Calculated properties

Crystal, Symmetry, Theory, Formation enthalpy [eV atom⁻¹]
chalcopyrite In₀.₅Al₀.₅As, -, r2SCAN+rVV10, -0.48
MnH₂CPO₆, "C2/m, #12", r2SCAN+U, -1.81
SrBi₂Ta₂O₉, "Aea2, #41", DFT (r2SCAN), -2.60
CdMoTeO6, P-421m, r2SCAN+rVV10, -1.68
K3ScV2O8, P-3m1, DFT (r2SCAN), -2.79
Ca5P3F, P63/mcm, DFT (r2SCAN), -1.83
CaZnCoF₆, "P3̄1c, #163", r2SCAN+U, -3.05
La₃CuGeS₇, "P6₃, #173", DFT (r2SCAN), -1.80
La₃BO₃N₂, "Pnma, #62", DFT (r2SCAN), -2.73
NaNiAsO₄, "R3̄, #148", r2SCAN+U, -1.64
ordered Mg₀.₅Cd₀.₅Se, "R3m, #160", r2SCAN+rVV10, -1.08
Ca5CuO6, C2/m, DFT (r2SCAN), -2.73